Calculated properties

Within GGA-PBEsol, tetragonal Li2YLuF8 [I-4, #82] is found to have a formation energy per atom of -3.76 eV/atom.

Within HSE06+D3(BJ), triclinic SeS7 [P1, #1] (remark: doubtful: it includes the strain energy of another functional's geometry) is found to have a formation energy per atom of -0.06 eV/atom.

rhombohedral InGaAl2S6 [R3, #146] was studied in r²SCAN, where its formation energy per atom equals -0.93 eV/atom.

Within DFT-LDA, tetragonal MgLi2SiSe4 [I-42m, #121] is found to have a formation energy per atom of -0.96 eV/atom.

Within r²SCAN, monoclinic Sn2InSbTe5 [P21, #4] (remark: doubtful: it includes the strain energy of another functional's geometry) is found to have a formation energy per atom of -0.24 eV/atom.

monoclinic Ta2WTe3S3 [Cm, #8] was studied in rev-vdW-DF2, where its formation energy per atom equals -0.64 eV/atom.

Within HSE, monoclinic Ti3Fe5RuSi2Ge [Cm, #8] is found to have a formation energy per atom of -0.37 eV/atom.

tetragonal LaRhNiSi2 [I-4m2, #119] was studied in GGA-PBEsol, where its formation energy per atom equals -0.91 eV/atom.

monoclinic ZrTiGeSi3 [C2, #5] was studied in GGA-PBEsol, where its formation energy per atom equals -0.61 eV/atom.

Within revTPSS, monoclinic HgSbTeI [Cm, #8] (remark: doubtful: it includes the strain energy of another functional's geometry) is found to have a formation energy per atom of -0.20 eV/atom.

Within SOGGA, monoclinic HfTa2Te6 [C2/m, #12] (remark: doubtful: it includes the strain energy of another functional's geometry) is found to have a formation energy per atom of -0.46 eV/atom.

rhombohedral In8NAs7 [R3, #146] was studied in GGA-PBEsol, where its formation energy per atom equals -0.04 eV/atom.

Within HSE, tetragonal LaRh2P2 [I4/mmm, #139] (remark: doubtful: it includes the strain energy of another functional's geometry) is found to have a formation energy per atom of -1.36 eV/atom.

hexagonal MgCuAs [P63mc, #186] was studied in GGA-PBEsol, where its formation energy per atom equals -0.34 eV/atom.

Within LAK, BeCd3Te4 [P-43m] is found to have a formation energy per atom of -0.52 eV/atom.

tetragonal NbW8 [I4/mmm, #139] was studied in PET-OMat-S (machine-learned potential), where its formation energy per atom equals -0.03 eV/atom.